First-principles data

Sc<sub>5</sub>N<sub>4</sub> (R-3m); r2SCAN meta-GGA; net magnetic moment μ 0.0 μB/atom
RbLi3Lu2O5 (Cmcm); HSE06 hybrid DFT; net magnetic moment μ 0.0 μB/atom
Au<sub>3</sub>HfTa<sub>3</sub>O<sub>11</sub> (R-3c); r2SCAN meta-GGA; net magnetic moment μ 0.0 μB/atom
TiSn<sub>2</sub>GeO<sub>6</sub> (R3m); r2SCAN meta-GGA; net magnetic moment μ 0.0 μB/atom
RbNbSe<sub>2</sub> (P6<sub>3</sub>/mmc); r2SCAN+rVV10; net magnetic moment μ 0.0 μB/atom
SiTeS (P3<sub>2</sub>21); r2SCAN meta-GGA; net magnetic moment μ 0.0 μB/atom
La<sub>3</sub>YCr<sub>4</sub>O<sub>16</sub> (P-4); r2SCAN+U (remark: the magnetic order is undecided); net magnetic moment μ 0.2 μB/atom
Hf<sub>2</sub>BeSi (Amm2); r2SCAN meta-GGA; net magnetic moment μ 0.0 μB/atom